Simulation summary

r2SCAN+rVV10 gives the (011) surface of Cs2Cd3Te4 (Ibam) a surface energy per unit area of 0.35 J/m2. the study of doping limits (r2SCAN, against HSE06's band edges) gives Be2GeSiN4 (Pc) a p-type pinning energy relative to the VBM of 1.35 eV and an n-type doping limit below the CBM of 2.68 eV. an optimally tuned hybrid with spin-orbit coupling gives Bi3TaO7 (P-1) a calculated VBM–CBM gap of 3.60 eV. DFT-r2SCAN predicts that AgAl (P-6m2) has a modulus of rigidity (G) of 42 GPa and a Young's modulus E of 110 GPa. DFT-r2SCAN predicts that the (121) facet of orthorhombic antiperovskite Ca3GeO (Pnma) has a surface energy per unit area of 0.85 J/m2. DFT-r2SCAN gives D019 Fe3Ge (P63/mmc) an incompressibility of 141 GPa. r2SCAN+rVV10 predicts that HfZr4O (C2/c) has a net magnetization of 0.00 Bohr magnetons per atom. DFT-r2SCAN predicts that MnZr2N3 (Immm) has a modulus of rigidity (G) of 142 GPa and a Young's modulus E of 357 GPa. DFT-r2SCAN gives Mg3WN4 (Pmn21) a particle flatness (Wulff model) of 1.17 and an average surface energy of the equilibrium crystal shape of 1.45 J/m2. G0W0 with spin-orbit coupling gives cubic Na3SbSe4 (I-43m) a calculated VBM–CBM gap of 2.57 eV. DFT-HSE06 gives VO (vanadium(II) oxide) (Pmmn) a calculated VBM–CBM gap of 3.23 eV. the study of doping limits (r2SCAN, against HSE06's band edges) predicts that Zn3(AsO4)2 (trizinc diarsenate) (P21/c) has an n-type doping limit below the CBM of 0.53 eV and a p-type pinning energy relative to the VBM of 1.46 eV.